DFT results

Within LDA, Li6VBr7Cl (I4mm) is found to have a heat of formation of -1.7 eV per atom.

C15 HfW2 was studied in PBEsol, where its N(E) within ~0.4 eV of E_F equals 0.454 states/eV per atom.

A sheet of Pb2SO was studied in RPBE, where its electron affinity equals 2.3 eV.

Within rVV10, a (111)-oriented film of TiPt3 (about 9 Å thick, with Pd for the outermost Pt) is found to have a N(E) within ~0.2 eV of E_F of 0.660 states/eV per atom.